1. CsSnBr3 (R-3m): PBE V/N 40.9 Å³/atom
2. Li2TaNbO6 (R-3), (11-20) surface, 5.2 Å film: PBE (remark: doubtful: the cells may differ in a second way, such as a distortion that only some of them made, so their differences needn't come from the stated change) electron affinity χ 2.98 eV
3. TaNb<sub>2</sub>VO<sub>8</sub> (No. 21): LAK magnetization M 0.20 μB/atom
4. Zn2SSe (R3m): PBEsol E<sub>form</sub> -0.74 eV per atom
5. FeCoNi (No. 107), point defect Al<sub>Fe</sub>, substituted fraction x = 1/9: PET-OMat-S (machine-learned potential) substitutional energy -0.99 eV
6. InGaAl4P6 (C222), neutral Li interstitial, 24-atom cell, from the pure elements: PBE+D3(BJ) (remark: doubtful: it includes the strain energy of another functional's geometry) defect formation enthalpy ΔH<sub>f</sub> 0.30 eV
7. LaYO2H2 (P4/nmm): r2SCAN+rVV10 (remark: doubtful: it includes the strain energy of another functional's geometry) formation energy referenced to the P4/nmm phases of LaOH and YOH 22.58 meV/atom
8. SnS (tin(II) sulfide) (No. 62), (010) surface, 6.0-Å-thick slab: PBEsol ionization energy 4.94 eV [lab value: SnS (Pnma): ionisation energy 4.71 eV (single crystal, 300 K, XPS)]
9. Ta4NbVC4 (C2/m): PBE E<sub>form</sub> -0.61 eV per atom
10. (110) rock-salt tin monoselenide surface, 8.4-Å-thick slab: PBE (remark: doubtful: it includes the strain energy of another functional's geometry) surface energy per unit area 0.17 J m-2
11. (001) Ge<sub>2</sub>Si<sub>3</sub> surface (No. 12), 16.0-Å-thick slab passivated with hydrogen: PBEsol film thickness t between the outermost non-hydrogen atom centers 15.13 angstrom, minimum interatomic distance excluding H atoms 2.348 angstrom
12. GeSiO4 (P-421m), neutral Si vacancy, 24-atom cell: PBE average outward displacement of the defect's nearest neighbors 0.116 angstrom, maximum host-atom displacement 0.154 angstrom
13. Hf<sub>3</sub>Zr<sub>3</sub>CN<sub>5</sub> (No. 157): PET-MAD-S 1.6 (machine-learned potential) isotropic shear modulus μ (Hill approximation) 163.4 GPa, E<sub>VRH</sub> 399.4 GPa, maximum zone-centre vibrational frequency of the computational cell 676.3 cm⁻¹, formation energy referenced to the P-6m2 phases of HfZrN<sub>2</sub> and HfZrC<sub>2</sub> -19.40 meV/atom, Voigt-Reuss-Hill Poisson ratio ν<sub>VRH</sub> 0.222, polycrystalline longitudinal sound velocity 6.653 km s⁻¹
14. WMoTe4 (Cm), sheet, 4 layers: PBE+D3(BJ) (remark: doubtful) ionization energy 4.68 eV
15. KCaCO<sub>3</sub>F, thin (11-20)-oriented layer, ~8 Å thick, outermost O replaced by Se: r2SCAN+rVV10 ionization energy 5.31 eV
16. Ag<sub>2</sub>BrCl (No. 123): PBEsol formation energy referenced to the Fm-3m phases of AgBr and AgCl 6.153 meV/atom